{"compound": "LiH(100)/BaSrTi₂O₆(110) [perovskite (100)] stack", "method": "r2SCAN+rVV10 with HSE06 band edges", "Ev(LiH) - Ev(BaSrTi₂O₆) [eV]": 1.92, "Ec(LiH) - Ec(BaSrTi₂O₆) [eV]": 2.58}
{"compound": "LaRu₂(100)/LiBr(100) Schottky contact", "method": "r2SCAN+rVV10 with HSE06 band edges", "remark": "this method failed a lab check: a barrier's change between two metals on one substrate", "electron injection barrier [eV]": 2.15, "hole injection barrier [eV]": 3.98}